Calculated properties

orthorhombic TiSnO₄ (Pmn2₁, no. 31), (100) surface, 4.6 Å thick film
functional: GGA-PBEsol
ionization potential: 6.1 eV

ilmenite-type LiNbO3 (R-3), (0001) surface, 18.9 Å film
functional: GGA-PBEsol
mean distance to the nearest neighbour: 1.926 Å
distance between the film's outermost nuclei: 17.18 Å
shortest distance between two atoms: 1.882 Å

monoclinic CdSb₄ (P2₁/c, no. 14), (001) surface, 13.6 Å thick film
functional: LDA
work function: 4.7 eV

tetragonal ZrTiCoSi₂ (I-4m2, no. 119), neutral Co vacancy (V_Co), 25-atom supercell, referenced to the pure elements
functional: GGA-PBE
remark: doubtful: it includes the strain energy of another functional's geometry
formation energy: 1.6 eV